Simulation summary

Calculations on CrPS$_{4}$ (C2/m) with DFT-HSE06 yield a calculated energy band gap of 0.71 eV. Experiment gives CrPS4 (C2) an optical gap of 2.0 eV (few-layer flake, absorption edge from linear fit, differential reflectance).